DFT results

Compound  Space group  Theory  Computed electronic band gap [eV]
AlGa2In2P5  Cm, no. 8  GGA-PBEsol  1.36
NiCo3Si8  Pm-3m, no. 221  GGA-PBE  0.00